Computed values

Compound	Space group	Case	Theory	Remark	Result
α-cristobalite SiO₂(101) with a surface F concentration of 4.9 × 10¹⁴ atoms/cm²	-	etch step (*O)SiF3 + HF(g) + HF(g) → *OH + HF(g) + SiF4(g) (HF breaking the last Si-O back bond, with a second HF as the proton's relay; once the site has reacted with 2 HF), in-plane cell area of 1.63 nm²	rev-vdW-DF2//r2SCAN+rVV10	r2SCAN+rVV10 missed its lab check on barriers; a lower adsorbed state, with the proton already passed, may exist	ΔE‡ relative to the adsorbed reactants 1.29 eV
wurtzite AlN	P63mc	Au on Al's site, charge -2, no free-carrier scattering, averaged over directions	PBEsol (partly with r2SCAN force constants) + T-matrix and Boltzmann transport	the same calculation in r2SCAN missed its lab check on dopants that give free carriers; the defect's scattering is probably a little low; may not be converged in the phonon mesh; from a small supercell, whose images affect the defect strongly; rough, as an atom is too loosely held to be harmonic	lattice contribution to the thermal conductivity at 300 K with 1 × 10¹⁷ defects per cm³ 311 W m⁻¹ K⁻¹; phonon heat conductivity for 1 × 10¹⁸ defects per cubic centimetre at 300 K 299 W m⁻¹ K⁻¹; κL at 300 K with 1 × 10¹⁹ defects/cm³ 246 W m⁻¹ K⁻¹; lattice thermal conductivity (LTC) with 1 × 10^20 defects/cm^3 at T = 300 K 110 W m⁻¹ K⁻¹; κL at 300 K with 1 × 10²¹ defects/cm³ 23.4 W m⁻¹ K⁻¹
aluminum arsenide (AlAs)	-	O_As defect, charge state -1, off-center O, free-carrier scattering neglected, defect concentration 1×10²⁰ cm⁻³	PBEsol (partly with r2SCAN force constants) + T-matrix and Boltzmann transport	the same calculation in r2SCAN missed its lab check on dopants that give free carriers	lattice thermal conductivity at 300 K with defect scattering from the mass difference only 48.0 W m⁻¹ K⁻¹
GaN(0001)–Al₂O₃ interface structure	-	N atom (bonded to 1 H at 1.02 Å and 3 Ga at 1.95 Å; 1.1 Å into the GaN from the interface at the N face (000-1) of GaN) in a stack	r2SCAN ΔSCF on HSE06 geometries	atoms' shifts narrowly missed their lab check; one small model of the interface; the glass has partly ordered	N 1s core-electron binding energy shift (ΔCEBE), with the GaN interior average set to zero 0.94 eV
gaseous PO(OH)	-	name: hydroxooxophosphorus	ωB97X-D3(BJ)	-	minimum P–O distance between central atom and ligand 1.466 angstrom; maximum centre-to-ligand P–O distance 1.609 angstrom; O–P–O valence angle 110 °
NbSi₂(101̄2)-Si surface carrying an atomic Cl adlayer	-	A = 1.53 nm²	RPBE//rev-vdW-DF2	not checked against measurements	average formation energy per adsorbate at a coverage of 0.7 nm⁻², relative to gas-phase Cl₂ -1.93 eV; average formation energy per adsorbate at a coverage of 2.6 nm⁻², relative to gas-phase Cl₂ -1.92 eV; average formation energy per adsorbate at a coverage of 3.9 nm⁻², relative to gas-phase Cl₂ -1.87 eV; average formation energy per adsorbate at a coverage of 5.2 nm⁻², relative to gas-phase Cl₂ -1.87 eV
InGaZnO₄ with an amorphous structure	-	O atom (bonded to 1 In and 2 Ga; to 1 In, 1 Ga and 1 Zn without the defect; 3.94 Å from the defect) at interstitial H (charge -1; as a hydroxyl; nearest metals Ga at 2.4 Å, Zn at 2.7 Å, In at 2.7 Å, Ga at 2.9 Å and Ga at 3.0 Å)	HSE06 on r2SCAN geometries	such values missed their lab check; a learned potential made the glass; metals trap two of the electrons, and in HSE06 such forms are almost never as stable as charge +1; includes a lasting rearrangement of the glass	¹⁷O QCC (C_Q) 5.70 MHz
amorphous In-Zn oxide (In:Zn = 5:1)	-	In atom (bonded to 5 O at 2.06 to 2.29 Å), defect-free, quenched sample 1	LAK on r2SCAN geometries	such values missed their lab check, which had only other elements; a learned potential made the glass	C_Q(¹¹⁵In) -278 MHz
cuprite (copper(I) oxide)	-	Si_O defect	r2SCAN with HSE06 band edges	spin-orbit coupling matters here, and is left out; a charge may not be stable	(2+/+) defect level above the top of the valence band 0.22 eV; (2+/+) defect level below the bottom of the conduction band 1.81 eV
amorphous phase of In-Ga-Zn-O with 3:1:1 cation stoichiometry	-	O atom (bonded to 4 In; 2.66 Å from the defect) at an O vacancy holding one H (charge -1; as H on metal; the missing O was bonded to 3 In; nearest metals In at 1.8 Å, In at 1.9 Å, In at 2.1 Å, Ga at 3.5 Å and In at 3.7 Å)	DFT-r2SCAN	not checked against measurements; a learned potential made the glass; it may ionize in a larger cell; metals trap two of the electrons, and in HSE06 such forms are almost never as stable as charge +1; without the cell's charged background, about 0.2 eV higher per unit of positive charge; with the core hole its sign may differ	initial-state O 1s core-level binding energy shift relative to the O average in the defect-free film 0.02 eV; initial-state ΔBE(O 1s) vs. the same atom without the defect 0.05 eV
reaction Ru(dmbd)(CO)2* → Ru(dmbd)(CO)* + CO* on Ru/Si-terminated CsCl-type RuSi(110)	-	dmbd: 2,3-dimethylbutadiene	r2SCAN+rVV10//rev-vdW-DF2	the same calculation in rev-vdW-DF2 missed its lab check	activation energy (Ea) relative to the adsorbed reactant state 0.13 eV
amorphous Al2O3 with 7.2 OH per nm²	-	reaction O-H* + MoCp2H2 → O-MoH2(C5H5)* + CpH (MoCp2H2 = bis(cyclopentadienyl)dihydridomolybdenum) at a full inhibitor layer of acetic acid (bound by AcOH + OH* → C2H3O2* + H2O; 5.4 per nm²), 1.11 nm² cell	ωB97M-V//r2SCAN+rVV10	not checked against measurements; one patch of a glass that a learned potential made; the reference layer relaxed to a lower form; the slab has a lower form	TS energy relative to separated reactants 3.81 eV; transition-state energy relative to the adsorbed state 4.55 eV; transition-state energy difference between the inhibited and uninhibited surfaces (inhibited − uninhibited, each at its best site) 2.87 eV; ΔE, separated reactants → adsorbed products 2.25 eV; energy of the separated products relative to the separated reactants 2.99 eV
reaction of HCl with Ga(OH)F(H₂O)–OGa(OH)₂(H₂O) (model compound for Ga₂O₃) that cleaves the Ga–O linkage in aqueous solution	-	3 additional explicit water molecules, 1 M preassociated etchant, incoming ligand binds to the metal first	r2SCAN-D4/SMD//B3LYP-D4	this method missed its lab check; includes the metal's uptake of water; the metal may hold too few waters; forms with a further bridge, which can be much lower, were left out	complexation free energy at 25 °C (reactant complex minus separated reactants) -46.3 kJ mol⁻¹; first transition-state free energy referenced to the reactants at infinite separation (gallium–chlorine bond formation, 25 °C) -17.4 kJ mol⁻¹; G_rel of the intermediate after coordination of a new non-water ligand to the metal and before bond cleavage (25 °C, reference: separated reactants) -53.6 kJ mol⁻¹; Gibbs energy at 25 °C of the second transition state, where the gallium–oxygen bond breaks, referenced to infinitely separated reactants -13.3 kJ mol⁻¹; Gibbs energy ΔG of the post-reactive complex relative to the reactants at infinite separation (25 °C) -41.4 kJ mol⁻¹
β-silicon nitride	P6₃/m, no. 176	Hᵢ-C_Si pair, total magnetic moment 0 μB for q = +1 and 1 μB for q = 0	DFT-r2SCAN	one charge is never the lowest (negative U); such values missed their lab check	relaxation energy in charge state +1, from the equilibrium geometry of charge state 0 1.20 eV; relaxation energy in charge state 0, from the equilibrium geometry of charge state +1 0.98 eV
the aqueous oxidation of the Si-Si bond of Si(GeH3)2(OH)-SiH3 (a cluster model of SiGe) by peracetic acid	-	3 further explicit waters, etchant at 1 mol/L, an alternative to the lowest path found, multistep oxidation	ωB97M-V/C-PCM//B3LYP-D4	this method missed its lab check	effective activation Gibbs energy at 25 °C (maximum rise above the lowest preceding minimum, reactants included) 95.5 kJ mol⁻¹
gaseous RuO2Br⁺	-	cation of: bromodioxoruthenium	ωB97M-V//ωB97X-D3(BJ)	a ground state's spin is unsure	ground-state multiplicity 3
dissociative electron ionisation of an isolated SiF₂Cl molecule into SiFCl⁺, atomic fluorine and 2 outgoing electrons	-	-	CCSD(T)//ωB97X-D3(BJ)	not checked against measurements	0 K thermochemical limit for the reaction 14.70 eV
gas-phase ligand exchange Ru(Me-amd)2(CO)2 + Al(CH3)3 → Ru(Me-amd)(CH3)(CO)2 + Al(Me-amd)(CH3)2	-	Me-amd: N,N'-dimethylacetamidinate	ωB97X-D3(BJ)	-	TS entropy at 298 K and 1 bar relative to separated reactants (singlet pathway, step 1 of 2) -239.9 J/(mol K); ΔE_ZPE (separated reactants → transition state of singlet step 1 of 2) 12.6 kJ mol⁻¹
amorphous phase of In-Ga-Zn-O with 1:4:1 cation stoichiometry	-	O atom (bonded to 1 In and 2 Ga; 2.15 Å from the defect) at interstitial H (charge -1; as a hydroxyl; nearest metals Ga at 2.4 Å, Ga at 2.4 Å, Ga at 2.5 Å, In at 2.7 Å and In at 2.9 Å)	LAK on r2SCAN geometries	such values missed their lab check; a learned potential made the glass; metals trap two of the electrons, and in HSE06 such forms are almost never as stable as charge +1; includes a lasting rearrangement of the glass	¹⁷O QCC (C_Q) 5.80 MHz
aqueous SiCl(OH)₂-Cl + H2O reaction (Si-Cl cleavage)	-	associative pathway in pure water, 3 extra explicit H2O	DLPNO-CCSD(T)/CBS//B3LYP-D4 plus ωB97M-V/SMD solvation	this method missed its lab check; a structure keeps a stray imaginary mode	free energy of the second transition state (Si–Cl bond breaking and hydrogen transfer) with respect to the isolated reactants at 25 °C 29.4 kJ mol⁻¹
aqueous-phase [Bi(C₂H₈NO)(OH)(H₂O)₅]3+	-	distorted pentagonal bipyramidal, singlet, ligand bound by 1 alcohol OH, protonated at amine N and coordinated alcohol O; ligand, in any protonation state: ethanolamine	ωB97M-V/SMD//B3LYP-D4 with no outer waters	-	highest occupied molecular orbital (HOMO) energy -11.036 eV; LUMO level (possibly a diffuse orbital) 0.438 eV; solvation free energy (continuum model) -1723.1 kJ mol⁻¹; total dipole moment (COM origin) 8.88 D
gas-phase reaction WCl5(NHMe2) → WCl5 + HNMe2	-	-	ωB97M(2)//PBE0-D3(BJ)	this method missed its lab check; spin-orbit coupling is treated only roughly	ΔH_diss(298 K) of the bond 135.3 kJ mol⁻¹
monoclinic hafnia	-	Mo_Hf defect, total magnetic moment 0 μB for q = +2 and 1 μB for q = +1	HISS	the host also self-traps holes; such barriers missed their lab check, and real ones can be far lower	classical barrier to hole trapping by the defect in charge state +1, from configuration-coordinate curves 0.39 eV; Eb (Marcus), hole capture, q = +1 0.30 eV
Si₀.₅Ge₀.₅(100)-(2×1):H (1 H per dimer atom)	-	reaction Ge-H* + PH3 → Ge-PH2* + H2, 1.22 nm² supercell, gas pressure 10 Pa	transition-state theory on HSE06-D3(BJ)//r2SCAN+rVV10	r2SCAN+rVV10 missed its lab check on sticking probabilities; one random arrangement of the alloy; with estimated vibrations	log10 of the rate constant from the adsorbed state in s⁻¹ at 250 °C -9.2
the aqueous half-reaction [Cu(C3H4N2)2(H2O)4]²⁺ + e⁻ ⇌ [Cu(C3H4N2)2]⁺ + 4 H2O	-	ligand, in any protonation state: pyrazole	ωB97M-V/C-PCM//B3LYP-D4 with no outer waters and a literature proton hydration energy	the same calculation in ωB97M-V/SMD missed its lab check	standard redox potential (vs. SHE) 0.90 V
(112̄0) 180° domain wall in wurtzite Al₀.₈₃₃Lu₀.₁₆₇N	-	armchair IDB, one randomly generated alloy supercell, N = 240 sites	HSE06 on r2SCAN+rVV10 geometries	not checked against measurements; the path didn't fully converge	average activation energy per unit wall area for moving a flat domain wall by one step 252 mJ/m²
Zr grown pseudomorphically on the clean TiN(100) surface	-	-	RPBE	the same calculation in r2SCAN+rVV10 missed its lab check on wetting	energy per atom to add ML 1, referenced to strain-free bulk metal (negative if wetting) 0.17 eV; film growth energy per atom for monolayer 2, referenced to the relaxed bulk metal 0.10 eV; film growth energy per atom for monolayer 3, referenced to the relaxed bulk metal 0.03 eV; excess surface energy of the monolayer-covered substrate over the bare substrate, bulk-metal reference 0.31 J/m^2; cohesive energy per atom of the first monolayer on the substrate, including film–substrate bonding, vs. free atoms (positive = bound) 5.49 eV
LaCu₂	P6/mmm, no. 191	(101̄1)-oriented single crystal, current direction [1̄21̄0], completely diffuse boundary scattering at the surfaces	r2SCAN + a Boltzmann size-effect model	not checked against measurements; its bulk resistivity comes from a calculation that missed its lab check	line resistivity at 295 K (5 nm CD, aspect ratio 1) 31.6 μΩ·cm; line resistivity at 295 K (10 nm CD, aspect ratio 1) 24.1 μΩ·cm; line resistivity at 295 K (20 nm CD, aspect ratio 1) 20.2 μΩ·cm
F at an interstitial site in amorphous In-Ga-Zn oxide (In:Ga:Zn = 2:3:1 at. ratio)	-	fluoride site in the -1 state, F–cation distances 1.90 Å (Ga), 2.32 Å (In), 2.39 Å (In), EF at the CB edge, vs. ½F₂	DFT-r2SCAN	a learned potential made the glass; not checked against measurements; one site in one model	ΔEf (charge -1) -2.76 eV
orthorhombic HfO2(100) on amorphous SiO2	-	Hf atom (bonded to 7 O at 2.02 to 2.34 Å; 4.0 Å into the orthorhombic HfO2 from the interface) in a stack	HSE06 ΔSCF	atoms' shifts narrowly missed their lab check; one small model of the interface; the frozen core made Hf's shifts 21% too large in test molecules	Hf 4f core-level shift relative to the mean binding energy inside orthorhombic HfO₂ -0.07 eV
amorphous ternary oxide containing indium and zinc in a mole ratio of 1 to 3	-	Zn atom (bonded to 4 O; 2.92 Å from the defect) at an O vacancy (charge 0; the missing O was bonded to 2 In and 2 Zn; nearest metals Zn at 1.6 Å, Zn at 1.8 Å, In at 1.9 Å, In at 2.8 Å and Zn at 2.9 Å)	LAK on r2SCAN geometries	such values missed their lab check; a learned potential made the glass	⁶⁷Zn NMR quadrupolar coupling parameter C_Q 35.4 MHz
SiH3(NEt2) adsorbed on Ru(0001), with a full layer of H in fcc hollows	-	coverage 0.99 per nm², intact	r2SCAN+rVV10	not checked against measurements	E_ads (negative for stable adsorption) -0.76 eV